TaMnRuAl (space group F-43m, no. 216), Cu_Mn center, doped with 25% copper
functional: DFT (PBEsol)
net magnetic moment of the simulation cell (spin only): 0.001 Bohr magnetons
largest local spin magnetic moment μ_spin: 0.000 Bohr magnetons

Sr2ZrNbO6 (space group Fm-3m, no. 225)
functional: vdW-DF
remark: doubtful: it includes the strain energy of another functional's geometry
ΔEf: -3.3 eV atom⁻¹

NbSnS2 (space group P6_3/mmc, no. 194), O_S center, doped with 6.25% oxygen
functional: DFT (r2SCAN)
near-Fermi-level density of states (DOS, window half-width ≈ 0.4 eV): 0.256 states/eV per atom

Hg4Se3S (space group P-43m)
functional: hybrid DFT (HSE06)
remark: doubtful: it includes the strain energy of another functional's geometry
alloy formation enthalpy from the F-43m parent compounds HgSe and HgS: 5.991 meV/atom